Computed values

- tetragonal Sr2Pd4As3Pb [P-4m2], biaxially strained by -0.75% in the (110) plane: DFT-PBEsol density of states within about 0.2 eV of the Fermi level 0.552 states/eV per atom, mean in-plane stress, positive in tension -0.864 GPa
- hexagonal WNi3 [P63/mmc]: DFT-r2SCAN density 12.82 g/cm³, mean distance to the nearest neighbour 2.513 Å, lattice constant a 5.040 Å, lattice constant c 4.238 Å, mean distance from the Ni site to its 12 nearest neighbours 2.546 Å